r²SCAN+rVV10 run on ordered Mg0.5Cd0.5Po (space group R3m, rhombohedral) finished: compression modulus = 35 GPa
r²SCAN+U run on Ni8GaSn8O3(BO3)15 (space group R3) finished: compression modulus = 174 GPa